{"formula": "3C-SiC", "sg": "F-43m, no. 216", "case": "Ag_Si defect, 3C polytype, charge 0, spin 3/2, about Td symmetry, nucleus: Si with 4 C at 1.88 to 1.89 Å, 5.34 Å from the atom with the most spin, mean of 12 alike", "xc": "r²SCAN on HSE06 geometries", "remark": "the isotropic part lacks core polarization", "isotropic hyperfine constant a(²⁹Si) [MHz]": 0.84, "²⁹Si anisotropic HFCC A_aniso (A∥ = A_iso + 2A_aniso) [MHz]": -0.13}